| Crystal | Case | Theory | Remark | Result |
|---|---|---|---|---|
| amorphous In-Ga-Zn oxide (In:Ga:Zn = 3:1:1) | O atom (bonded to 4 In at 2.16 to 2.29 Å), defect-free, quenched sample 4 | r2SCAN with semicore states | such values missed their lab check; a learned potential made the glass | C_Q (e²qQ/h) of ¹⁷O 1.92 MHz |
| Al adatom on Al/Y-terminated D019 Al3Y(10-10) | ideal cut, lowest-energy termination | RPBE | not checked against measurements | E_form^eff (T = 300 °C, vs. bulk crystal at exact stoichiometry) 0.23 eV |
| gas-phase dissociative ionization e⁻ + Rh(dmae) → Rh⁺ + dmae + 2 e⁻ | dmae: 2-dimethylaminoethoxo | PBE0-D3(BJ)//ωB97X-D3(BJ) | not checked against measurements; a ground state's spin is unsure; an atom's spin-orbit lowering may be too small | reaction threshold energy from thermochemistry at 0 K 10.51 eV |
| substrate-free ZrO2 film with a thickness of 7 cation layers, cut parallel to the (100) plane of the polar Pca21 crystal | polar axis c, bare | r2SCAN+rVV10 | not checked against measurements | surface energy σ (mean of both faces) 1.77 J m⁻²; ΔE vs. bulk monoclinic (P21/c) 441.0 meV per cation; bulk energy of the parent phase with respect to monoclinic P21/c bulk 34.8 meV per cation; vacuum-level difference ΔE_vac between the two sides (absolute value) 0.01 eV |